DFT results

Formula  Space group  System  Functional  Remark  Result
Si(100)(2×1) with 0.5 ML OH and 0.5 ML H paired on each dimer, with OH confined to one side of the row  -  F atom (bonded to Si of the surface) of reacted NF3 (split into N (on Si) and 3 × F (on Si)), at a coverage of 0.85/nm²  r²SCAN+rVV10  other products may be lower  bond length F-Si (to the surface) 1.61 Å; height above the adsorbate-free surface's top heavy atom 0.4 Å
bare NiSi (010) substrate (Pnma axes, b < a, c)  -  F atom (bonded to Si of the surface; one of 2 alike) of reacted XeF2 (split into Xe (on Ni) and 2 × F (on Si)), at a coverage of 0.89/nm²  r²SCAN+rVV10  the thin slab distorts; the surface is metastable, as it has a lower form; other products may be lower  bond length F-Si (to the surface) 1.61 Å; height above the adsorbate-free surface's top heavy atom 1.5 Å
4H-SiC  P63mc  F on C's site next to Ga on Si's site, 4H polytype, charge 0, Cs symmetry  r2SCAN  -  bond length F-Si (at the defect) 1.650 Å; net spin moment 0 μB
amorphous Si3N4 surface with 4.3 NH2 and 4.3 NH groups per nm²  -  F atom (in F3Si; bonded to Si; one of 3 alike) of reacted SiF4 (split into F3Si (on N) and F (on Si)), at a coverage of 0.86/nm²  r²SCAN+rVV10  one small patch, and a learned potential made the glass; the surface is metastable, as it has a lower form; other products may be lower  bond length F-Si 1.59 Å; height above the adsorbate-free surface's top heavy atom 0.8 Å
a-SiO2 (4.1 OH/nm²)  -  F atom (bonded to Si of the surface; one of 2 alike) of reacted NF3 (split into FNO (with O from the slab, with no bond to the surface) and 2 × F (on Si)), at a coverage of 0.69/nm²  r²SCAN+rVV10  one small patch, and a learned potential made the glass; the surface is metastable, as it has a lower form; other products may be lower  bond length F-Si (to the surface) 1.58 Å; height above the adsorbate-free surface's top heavy atom -0.3 Å
clean NiAl(110) surface  -  F atom (bonded to Si; one of 2 alike) of intact adsorbed SiF2, at a coverage of 1.08/nm²  r²SCAN+rVV10  -  bond length F-Si 1.60 Å; height above the adsorbate-free surface's top heavy atom 2.7 Å
clean AlN(10-10) surface  -  F atom (in F3Si; bonded to Si, and to Al of the surface) of reacted SiF4 (split into F3Si (on Al and N) and F (on Al)), at a coverage of 1.08/nm²  r²SCAN+rVV10  other products may be lower  bond length F-Si 1.71 Å; bond length F-Al (to the surface) 1.91 Å; height above the adsorbate-free surface's top heavy atom 1.6 Å